Computed values

When BaN2Zn2 (I4/mmm, tetragonal) is calculated with r2SCAN+rVV10, the net magnetic moment is 0.00 μB per atom.

When Cs2Np3O11 (P4mm, tetragonal) is calculated with r²SCAN, the volume is 18.7 Å³ per atom.